First-principles data

Crystal & Space group & System & Method & Remark & Formation energy E$_f$ [eV] \\
\hline
monoclinic TeSe$_2$ & No. 5 & neutral Te self-interstitial, 24-atom cell, Te-rich & rVV10 & - & 2.2 \\
triclinic PdO$_2$F$_2$ & No. 2 & neutral vacant F site (site 2 of 2), 30-atom cell, from the pure elements & r2SCAN & doubtful: it includes the strain energy of another functional's geometry & 3.0 \\
tetragonal LaScPd$_2$ & No. 123 & neutral Pd on the Sc site, 32-atom cell, from the pure elements & r²SCAN+SOC & - & 0.9 \\
trigonal MgCd$_5$S$_4$Te$_2$ & No. 156 & neutral vacant S site (site 2 of 4), 36-atom cell, from the pure elements & PET-OMAD-S (machine-learned potential) & - & 2.8 \\
bismuth selenide bromide (BiSeBr) & - & neutral vacant Se site in a sheet, 36-atom cell, from the pure elements & HSE06 & - & 2.1 \\
triclinic ordered Ga$_{0.6}$Al$_{0.4}$P$_{0.2}$As$_{0.8}$ & No. 1 & neutral Al on the As site (site 4 of 4), 30-atom cell, from the pure elements & PBEsol & doubtful & 2.6 \\
monoclinic La$_4$SnSbSe$_2$ & No. 10 & neutral vacant La site (next to 1 Sb, 3 Se and 2 Sn), 32-atom cell, from the pure elements & LDA & doubtful: it includes the strain energy of another functional's geometry & 4.1 \\
hexagonal Ta$_2$PdAl$_3$ & No. 194 & neutral vacant Al site, 36-atom cell, from the pure elements & MACE-MPA-0 (machine-learned potential) & - & 1.8 \\
monoclinic ScBi$_3$O$_6$ & No. 14 & neutral vacant Sc site, 40-atom cell, from the pure elements & SevenNet-0 (machine-learned potential) & - & 9.6 \\
Pd6CuZn2 & Fmmm & neutral Zn vacancy, 27-atom cell, from the pure elements & HSE06 & doubtful: it includes the strain energy of another functional's geometry & 2.9 \\
orthorhombic ordered Ga$_{0.8}$Al$_{0.2}$As$_{0.2}$Sb$_{0.8}$ & No. 44 & neutral Al on the Sb site (site 1 of 4), 30-atom cell, from the pure elements & r²SCAN+rVV10 & doubtful: it includes the strain energy of another functional's geometry & 2.4 \\
triclinic TlGeF$_2$Br & No. 2 & neutral vacant Br site, 30-atom cell, from the pure elements & HSE06 & doubtful: it includes the strain energy of another functional's geometry & 2.8 \\
YPtAuIn & F-43m & neutral Y-on-Pt antisite, 32-atom cell, from the pure elements & SevenNet-0 (machine-learned potential) & - & 0.9 \\
rhombohedral Sc$_8$As$_3$Te$_3$Se & No. 166 & neutral Te self-interstitial, 30-atom cell, from the pure elements & r²SCAN+SOC & doubtful: it includes the strain energy of another functional's geometry & -3.5 \\
tetragonal RhPd$_{12}$Ag$_3$ & No. 123 & neutral vacant Pd site (site 3 of 5), 32-atom cell, from the pure elements & MACE-MPA-0 (machine-learned potential) & - & 1.1 \\
hexagonal ZrTa$_2$AlC$_2$ & No. 194 & neutral vacant C site, 48-atom cell, from the pure elements & HSE06 & doubtful: it includes the strain energy of another functional's geometry & 2.3 \\